Task: estimate the PBEsol result for Sc5PdGa4 (110) (#123) (7.0 Å thick layer).
Answer: WF 3.97 eV